formula	case	functional	remark	result
hydroxylated α-Al₂O₃(0001) surface with 15.3 bridging OH groups per nm²	Al atom (bonded to 3 Cl, and to 3 O of the surface) of intact adsorbed Al2Cl6, θ = 0.73 nm⁻²	r2SCAN+rVV10	partly dissociated, with a bond stretched by over 18%	smallest bonded Al–Cl distance 2.19 angstrom; maximum Al–Cl bond length 2.55 angstrom; minimum adsorbate–substrate bond length d(Al–O) 1.91 angstrom; longest Al–O bond length to the surface 2.01 angstrom; vertical distance above the highest heavy atom of the adsorbate-free surface 1.4 angstrom
gaseous TaH2	name: tantalum dihydride	binary-encounter-Bethe (BEB) theory on Hartree-Fock orbitals with an ωB97M-V threshold	not checked against measurements; a ground state's spin is unsure	total cross section for ionization by electron impact at 8 eV 0.0677 Å²